Computed values

PBEsol predicts that Co4Fe3Ga2Ni (#160) (remark: the magnetic order is undecided) has a magnetization M of 1.42 μB/atom.

PBE gives full-Heusler Ru2SiTi a magnetization M of 0.00 μB/atom.

r2SCAN gives GdKS4Si (#4) (remark: the magnetic order is undecided) a magnetization M of 0.00 μB/atom.

r²SCAN+rVV10 predicts that CaI3K (#63) has a magnetization M of 0.00 μB/atom.

r²SCAN+rVV10 gives CsH3V (#194) a magnetization M of 0.00 μB/atom.

r²SCAN+U predicts that Cl4CsMo (#63) has a magnetization M of 0.00 μB/atom.

PBE predicts that NaScSe2 (#166) has a magnetization M of 0.00 μB/atom.

r2SCAN predicts that BaPdPtSb2 (#139) has a magnetization M of 0.00 μB/atom.

PBE gives Au3Bi4La3 (#220) a magnetization M of 0.00 μB/atom.

r2SCAN gives Co2Fe2Ni (#166) a magnetization M of 2.09 μB/atom.

r2SCAN gives CoH3Nb (#63) a magnetization M of 0.00 μB/atom.

HSE06 gives LaLuO3 (#167) a magnetization M of 0.00 μB/atom.

PBE gives beta-cristobalite-type GeO2 (#122) a magnetization M of 0.00 μB/atom.

PBE gives HgMnO3 (#167) a magnetization M of 0.00 μB/atom.

r2SCAN gives Pb2MgF6 (P-3) a magnetization M of 0.00 μB/atom.

r2SCAN predicts that B7PRu8 (#5) has a magnetization M of 0.00 μB/atom.

r2SCAN predicts that Gd2Be2O5 (C2/c) has a magnetization M of 0.00 μB/atom.

PBE0 gives rhombohedral AsF6K (#148) a magnetization M of 0.00 μB/atom.

r²SCAN+rVV10 predicts that BrCdCuO2 (#63) has a magnetization M of 0.00 μB/atom.

r2SCAN gives BaBrO4Re (#31) a magnetization M of 0.00 μB/atom.

r²SCAN+rVV10 gives zinc-blende ILi a magnetization M of 0.00 μB/atom.

HSE06 predicts that F6MgSi (#149) has a magnetization M of 0.00 μB/atom.

PBE gives AsLuPt (#194) a magnetization M of 0.00 μB/atom.

rev-vdW-DF2 gives beta-Cl3Ti (#193) a magnetization M of 0.00 μB/atom.

r²SCAN+U predicts that Co7Li11Mn2O20 (#2) has a magnetization M of 0.00 μB/atom.

r²SCAN+rVV10 gives Ba2Bi4MgZn3 (#21) a magnetization M of 0.00 μB/atom.

r2SCAN predicts that BaMg2P2 (#62) has a magnetization M of 0.00 μB/atom.

r2SCAN predicts that GeO6PtSr2 (#87) has a magnetization M of 0.00 μB/atom.

r²SCAN+rVV10 gives Tl3SF (Pnma) a magnetization M of 0.00 μB/atom.

r2SCAN gives F6NaScTl2 (#123) a magnetization M of 0.00 μB/atom.

PBE predicts that GeTi2VY (#129) has a magnetization M of 0.08 μB/atom.

r²SCAN+rVV10 gives C2Na2Pd (#70) a magnetization M of 0.00 μB/atom.